First-principles data

iron cobalt germanide Fe₈Co₂Ge in C2/m by r2SCAN meta-GGA => density ρ 8.17 g/cm³, signed distance to the hull of all other phases (positive above) 53 meV/atom, cohesive energy 4.67 eV per atom, total density of states (TDOS) at EF 0.49 per eV per atom
scandium cobalt nickel silicide Sc₂CoNi₂Si in C2/m by r2SCAN meta-GGA => density ρ 6.03 g/cm³, signed distance to the hull of all other phases (positive above) 35 meV/atom, cohesive energy 5.08 eV per atom, total density of states (TDOS) at EF 0.62 per eV per atom
nickel iridium phosphide NiIrP in P4/nmm by r2SCAN meta-GGA => density ρ 11.87 g/cm³, signed distance to the hull of all other phases (positive above) 26 meV/atom, cohesive energy 5.53 eV per atom, total density of states (TDOS) at EF 0.35 per eV per atom
gallium arsenate (GaAsO₄) in I-4 by r2SCAN meta-GGA => density ρ 3.57 g/cm³, signed distance to the hull of all other phases (positive above) 15 meV/atom, cohesive energy 4.48 eV per atom; vs expt.: GaAsO4 (hexagonal, P3121): density 4.2 g/cm³ (calculated from X-ray cell)
Zn2PCl in I-42d by r2SCAN+rVV10 => density ρ 3.80 g/cm³, signed distance to the hull of all other phases (positive above) 23 meV/atom, cohesive energy 2.73 eV per atom
cobalt ruthenium phosphide CoRuP₂ in P6₃/mmc by r2SCAN meta-GGA => density ρ 7.20 g/cm³, signed distance to the hull of all other phases (positive above) 169 meV/atom, cohesive energy 4.87 eV per atom, total density of states (TDOS) at EF 0.64 per eV per atom
titanium tantalum nitride TiTa₃N₄ in P-6m2 by r2SCAN meta-GGA => density ρ 12.75 g/cm³, signed distance to the hull of all other phases (positive above) 124 meV/atom, cohesive energy 7.34 eV per atom, total density of states (TDOS) at EF 0.35 per eV per atom
nickel tin fluoride NiSnF₈ in P-1 by r2SCAN+rVV10 => density ρ 4.53 g/cm³, signed distance to the hull of all other phases (positive above) 30 meV/atom, cohesive energy 3.66 eV per atom
lithium palladium hydride Li₂PdH₂ in I4/mmm by r2SCAN meta-GGA => density ρ 4.15 g/cm³, signed distance to the hull of all other phases (positive above) -26 meV/atom, cohesive energy 2.85 eV per atom, total density of states (TDOS) at EF 0.07 per eV per atom
vanadium fluoride V₂F₉ in P2₁/c by r2SCAN+rVV10 => density ρ 3.28 g/cm³, signed distance to the hull of all other phases (positive above) 14 meV/atom, cohesive energy 4.64 eV per atom
Sr6In2NF in I4/mmm by r2SCAN meta-GGA => density ρ 4.42 g/cm³, signed distance to the hull of all other phases (positive above) -11 meV/atom, cohesive energy 3.25 eV per atom, total density of states (TDOS) at EF 0.35 per eV per atom
strontium platinum titanium oxide Sr₆PtTi₅O₁₈ in P-3 by r2SCAN meta-GGA => density ρ 5.77 g/cm³, signed distance to the hull of all other phases (positive above) -1 meV/atom, cohesive energy 6.20 eV per atom
Ba₂C₁₉Mg₇Sc₈Zr₁₆ in P3m1 by r2SCAN meta-GGA => density ρ 4.31 g/cm³, signed distance to the hull of all other phases (positive above) 35 meV/atom, cohesive energy 6.17 eV per atom, total density of states (TDOS) at EF 0.36 per eV per atom
lanthanum protactinium carbide LaPa₃C₄ in P4/mmm by r2SCAN+rVV10 => density ρ 10.67 g/cm³, cohesive energy 7.32 eV per atom, total density of states (TDOS) at EF 0.741 per eV per atom
silver bismuth telluride AgBi₂Te₄ in C2/m by r2SCAN meta-GGA => density ρ 7.49 g/cm³, signed distance to the hull of all other phases (positive above) 59 meV/atom, cohesive energy 2.52 eV per atom, total density of states (TDOS) at EF 0.54 per eV per atom
Y2Ni2O7 in Fd-3m by r2SCAN meta-GGA => density ρ 5.73 g/cm³, signed distance to the hull of all other phases (positive above) 16 meV/atom, cohesive energy 5.68 eV per atom
Cd₃₂FO₃₁ in Pm-3m, no spin by r2SCAN+rVV10 => density ρ 8.23 g/cm³, cohesive energy 3.39 eV per atom, total density of states (TDOS) at EF 0.021 per eV per atom
vanadium telluride V₂Te₃ in C2/m by r2SCAN+rVV10 => density ρ 6.56 g/cm³, signed distance to the hull of all other phases (positive above) 37 meV/atom, cohesive energy 4.02 eV per atom, total density of states (TDOS) at EF 0.41 per eV per atom
intermetallic Mn₄₀Fe₁₅Be in P1 by r2SCAN meta-GGA => density ρ 7.04 g/cm³, signed distance to the hull of all other phases (positive above) 101 meV/atom, cohesive energy 3.53 eV per atom, total density of states (TDOS) at EF 0.75 per eV per atom
Bi₂C₃Zr₄ in P-3m1 by r2SCAN+rVV10 => density ρ 8.23 g/cm³, signed distance to the hull of all other phases (positive above) -2 meV/atom, cohesive energy 6.64 eV per atom, total density of states (TDOS) at EF 0.18 per eV per atom
Ac₃GeS₂ in Immm by r2SCAN meta-GGA => density ρ 7.33 g/cm³, signed distance to the hull of all other phases (positive above) -10 meV/atom, cohesive energy 5.31 eV per atom, total density of states (TDOS) at EF 0.30 per eV per atom
infinite-layer barium cuprate by r2SCAN+U => density ρ 6.38 g/cm³, signed distance to the hull of all other phases (positive above) 65 meV/atom
palladium silicide PdSi₉ in R-3m, no spin by r2SCAN meta-GGA => density ρ 3.09 g/cm³, cohesive energy 4.66 eV per atom, total density of states (TDOS) at EF 0.107 per eV per atom
titanium sulfide Ti₂₀S₂₁ in Pmm2 by r2SCAN+D3 => density ρ 4.47 g/cm³, signed distance to the hull of all other phases (positive above) 31 meV/atom, total density of states (TDOS) at EF 0.14 per eV per atom
RbCuTiO3 in Cmcm by r2SCAN+rVV10 => density ρ 3.99 g/cm³, signed distance to the hull of all other phases (positive above) 66 meV/atom, cohesive energy 5.35 eV per atom
tetragonal indium monotelluride in I4/mcm by r2SCAN+rVV10 => density ρ 6.28 g/cm³, signed distance to the hull of all other phases (positive above) 67 meV/atom, cohesive energy 2.95 eV per atom; vs expt.: density 6.29 g/cm³ (298 K)
MnFeCr10N12 in P4mm by r2SCAN meta-GGA => density ρ 6.17 g/cm³, signed distance to the hull of all other phases (positive above) 36 meV/atom, cohesive energy 4.92 eV per atom, total density of states (TDOS) at EF 0.12 per eV per atom
lithium beryllium zinc phosphide Li₂₄BeZn₇P₄ in P3m1 by r2SCAN meta-GGA => density ρ 2.55 g/cm³, signed distance to the hull of all other phases (positive above) 35 meV/atom, cohesive energy 2.22 eV per atom, total density of states (TDOS) at EF 0.14 per eV per atom
magnesium fluoride (MgF₂) in P2/m by r2SCAN+rVV10 => density ρ 3.09 g/cm³, signed distance to the hull of all other phases (positive above) 96 meV/atom, cohesive energy 4.97 eV per atom; vs expt.: MgF2 (P42/mnm): cohesive energy 4.91 eV per atom (heats of formation); MgF2 (sellaite, P42/mnm): density 3.17 g/cm³
intermetallic Pd₃Be₁₆Zn₅ in P-43m by r2SCAN meta-GGA => density ρ 5.60 g/cm³, signed distance to the hull of all other phases (positive above) -3 meV/atom, cohesive energy 3.59 eV per atom, total density of states (TDOS) at EF 0.12 per eV per atom
orthorhombic rhodium germanide by r2SCAN meta-GGA => density ρ 9.63 g/cm³, signed distance to the hull of all other phases (positive above) -59 meV/atom, cohesive energy 5.21 eV per atom, total density of states (TDOS) at EF 0.46 per eV per atom; vs expt.: density 9.7 g/cm³ (calculated from X-ray cell)
iron arsenide Fe₃As in P6₃/mmc by r2SCAN meta-GGA => density ρ 7.98 g/cm³, signed distance to the hull of all other phases (positive above) 42 meV/atom, cohesive energy 4.23 eV per atom, total density of states (TDOS) at EF 0.53 per eV per atom